Simulation summary

DFT (r2SCAN) run on Ni2AgCuIn2 (P3m1), -1% biaxial strain in the (11-20) plane finished: strain along the (11-20) plane normal = 1.020 %